[r2SCAN] KCuFe2O4 (P21): largest atomic magnetic moment = 3.45 Bohr magnetons, saturation magnetization = 0.00 T, lowest energy among non-FM spin configurations, referenced to FM = -463 meV per magnetic atom